First-principles data

Q: What does HSE06 ΔSCF on r2SCAN geometries give for an arsenic–beryllium defect pair (As_C–Be_C) in cubic diamond (C) (charge +1, atom: As with 6 C at 1.84 to 2.30 Å and 1 Be at 1.97 Å, part of the defect) (remark: such values missed their lab check; one k-point can split like atoms by about 0.3 eV)?
A: The As 3d XPS chemical shift vs. As on the C site (q = +1) is -0.06 eV.

Q: What does DFT-r2SCAN give for InGaZnO₄ (space group R3m) doped with 1.4×10²¹ cm⁻³ Y on 11.1% of the In sites (crystal with Ga and Zn in separate layers, periodic array of neutral dopants, at the undoped r2SCAN lattice, no spin-orbit coupling) (remark: the same calculation in HSE06 missed its lab check)?
A: The calculated bandgap shift upon doping, measured between the host-like band edges is 0.147 eV.

Q: What does PBE0-D3(BJ)//ωB97X-D3(BJ) give for the gas-phase ion-pair formation e⁻ + YCl2(NHtBu) → YCl(NHtBu)⁺ (rearranged) + Cl⁻ + e⁻ (remark: not checked against measurements)?
A: The thermochemical reaction threshold ΔE(0 K) is 7.33 eV.

Q: What does PBEsol on r2SCAN geometries give for interstitial Zn in amorphous Ni₅₅W₄₅ (relaxed from the largest voids, mean over sites) (remark: the same calculation in r2SCAN missed its lab check; a learned potential made the glass; other atoms move most in some hops; single hops understate the barrier to diffusion)?
A: The minimum migration energy for one hop is 2.08 eV.

Q: What does DFT-r2SCAN give for a carbon–nitrogen defect pair (C_S–N_S) in 2H-MoS₂ (2H polytype, at the measured lattice, charge -1, C3v symmetry, atom: the defect's N, with 1 C and 3 Mo as neighbours)?
A: The Einstein frequency along the stiffest axis (all other atoms fixed) is 620 cm^-1, the single-atom vibrational frequency along the axis of intermediate stiffness with all other atoms frozen is 618 cm^-1 and the lowest principal Einstein frequency of the atom with the rest of the lattice held fixed is 549 cm^-1.

Q: What does r2SCAN-D4//ωB97X-D3(BJ) give for the gas-phase silylation ReF6 + Si2H6 → Re(SiH3)F5 + SiH3F (remark: not checked against measurements; strong spin-orbit coupling is left out)?
A: The heat of reaction ΔH at 298 K is -46.3 kJ/mol.

Q: What does transition-state theory on r2SCAN+rVV10 give for the reaction Si-O + H2S → Si-SH + H-O of one molecule with one Si-O bond in fluorine-doped silicate glass (SiOF) with 7 at% F (Si₃₆F₈O₆₈ supercell) (at one 1.63 Å bond picked for a low product, with the attacked Si bonded to 4 O, and the leaving O to 2 Si at an angle of 128° to the bond) (remark: not checked against measurements; the glass is a bond-switching model; rough, as the saddle's unstable mode wasn't resolved; no tunnelling or back reaction)?
A: The log10(A/s⁻¹) at 900 °C (ZPE term included in A) is 11.6.

Q: What does DFT-r2SCAN give for a (0001)-oriented hexagonal AlN surface (space group P6₃mc) (wurtzite structure, 19.9 Å slab, with a stepped cut in a cell of 6.21 × 6.21 Å at 60°, on one of the slab's two faces, for the Al atom 1.58 Å below the outermost atom) (remark: may depend on the slab's thickness)?
A: The Bader charge is 2.40 e and the shortest aluminum-nitrogen distance is 1.775 Å.